Calculated properties

At the r²SCAN level, SnAlIn (Imm2) shows a calculated energy gap of 0.00 eV.
According to r2SCAN+U+rVV10, AgFeBr4 (P-42c) has a largest altermagnetic band splitting of 0.38 eV, a mean altermagnetic band splitting of 0.052 eV and an energy of the lowest non-altermagnetic order relative to the lowest altermagnetic order of 0.4 meV per magnetic atom.
At the r²SCAN level, the (001) facet of AlRu$_2$Mn$_2$Zr$_7$O$_2$ (Imm2) shows a surface energy σ of 1.99 J/m^2.
At the r²SCAN level, AlNi$_2$Co$_7$ (P2/m) shows a bulk modulus B$_0$ of 195 GPa.
According to r2SCAN+DMFT at 600 K with a fixed double counting, GaRu$_3$Ge$_2$ (P4/mmm) has a smaller of the magnetic-ion shares of the valence and conduction band edge states in DMFT, taken as 0 when no gap exists or a wide band sets it of 0.00 %.
At the r2SCAN+rVV10 level, SnZrSiO$_6$ (C2/m) shows a density of 5.50 g/cm³, an energy above the lowest-energy combination of other phases of 40 meV atom⁻¹ and a cohesive energy E$_c$ of 6.41 eV per atom.
At the r2SCAN+rVV10 level, Zn$_3$O$_2$S (P3) shows a density of 5.14 g/cm³ and a cohesive energy E$_c$ of 3.67 eV per atom.
According to r²SCAN, ZnSc$_2$Ge$_3$ (Amm2) (non-spin-polarized) has a density of 5.72 g/cm³, a cohesive energy E$_c$ of 4.03 eV per atom and a D(E$_F$) of 0.54 per eV per atom.